Computed values

[r²SCAN] K3B3O4(OH)4·2H2O [Cmc2_1, orthorhombic] (remark: signs depend on the cell's orientation): r33 Pockels coefficient = -1.40 pm/V, r42 Pockels coefficient = 0.82 pm/V, r23 Pockels coefficient = 0.56 pm/V, r13 Pockels coefficient = 0.52 pm/V, r51 Pockels coefficient = 0.10 pm/V
[r²SCAN] L10 manganese aluminum (remark: without LO-TO splitting): highest phonon wavenumber at q = 0 (without LO–TO splitting) = 319 cm^-1
[r2SCAN and HSE06] AgCuF6 [P312, trigonal]: highest longitudinal-optic (LO) polar mode frequency = 595 cm^-1
[r²SCAN] LaAg2Si2 [I4/mmm]: % change in a per 1% change in cell volume = 0.35, Δc/c (%) per 1% ΔV/V = 0.30
[r²SCAN] Ta2O5 [Cm] (remark: signs depend on the cell's orientation): piezoelectric modulus e31 = -0.42 C/m2, piezoelectric modulus e32 = 1.02 C/m2, piezoelectric modulus e33 = -1.30 C/m2, piezoelectric modulus e35 = 0.33 C/m2
[r²SCAN] Na3La9O3(BO3)8 [P-62m, hexagonal], T/K = 600: lattice contribution to the thermal conductivity along a within one grain of size 100 nm = 1.4 W/m-K, lattice contribution to the thermal conductivity along b within one grain of size 100 nm = 1.4 W/m-K, c-axis κph within one 100 nm crystallite = 1.2 W/m-K
[r²SCAN] Ca6PtO8 [Fm-3m]: high-frequency dielectric constant = 3.69, ε0 − ε∞ = 7.26, n = 1.92, birefringence δ = 0.000, normal-incidence reflectance below the band gap = 0.099, electronic polarizability = 23.8 Å³ per formula unit
[r2SCAN and r2SCAN+rVV10] tungsten telluride [R3m, rhombohedral]: refractive index for light polarized perpendicular to the c axis = 4.192, refractive index for polarisation parallel to the c-axis = 2.805
[r²SCAN] KNpO2(NO3)3 [C2/c, monoclinic]: volume per atom = 14.3 Å³/atom
[r²SCAN] BiAlO4 [Cmmm, orthorhombic] (remark: without LO-TO splitting): highest phonon wavenumber at q = 0 (without LO–TO splitting) = 722 cm^-1
[r²SCAN] CoNiSi4 [P4/mmm], Si 2p core level, reference: silicon, in space group 227: binding energy relative to the Fermi level = 99.69 eV, chemical shift of the core level = 0.90 eV, initial-state contribution to the core-level shift = 1.06 eV, final-state contribution to the core-level shift = -0.16 eV
[HSE06 + spin-orbit coupling] monoclinic silver(I,III) oxide: thermopower of the undoped material at 600 K assuming DOS-proportional scattering = -594 μV/K, thermopower of the undoped material at 900 K assuming DOS-proportional scattering = -414 μV/K
[r²SCAN] BaIrCuAl5 [Imm2, orthorhombic]: ωp = 4.3 eV, ⟨v_F²⟩^(1/2) = 0.74 ×10⁶ m/s, Allen–Dynes logarithmically averaged phonon energy = 17 meV, coupling-weighted RMS phonon energy = 22 meV, Eliashberg function moment 2∫ω α²F(ω) dω = 150 meV², phonon energy at 50% of the integrated e-ph coupling strength λ = 18 meV
[r²SCAN] marcasite-type osmium diphosphide [Pnnm, orthorhombic]: highest longitudinal-optic (LO) polar mode frequency = 421 cm^-1
[r2SCAN + spin-orbit coupling] α-lanthanum sesquisulfide (remark: The undoped crystal's own electrons and holes change the coefficient by 10 μV/K or more up to 10¹⁸ per cm³ at 900 K, and the second set's often at heavier doping and lower temperature too. Those values hang on the gap, and on giving electrons and holes the same relaxation time. r2SCAN usually makes a gap too narrow. HSE06 gives these bands a gap of 1.68 eV): Seebeck tensor component Saa at 900 K without doping = -379 μV/K, intrinsic b-axis thermopower at 900 K = -507 μV/K, Seebeck coefficient along c at zero doping and T = 900 K = -444 μV/K
[r2SCAN+rVV10] Rb2Mn3Se4 [Ibam, orthorhombic], T/K = 300: 50% quantile of the κL-weighted phonon frequency distribution for a 100 nm grain size = 44 cm^-1, 90% quantile of the κL-weighted phonon frequency distribution for a 100 nm grain size = 134 cm^-1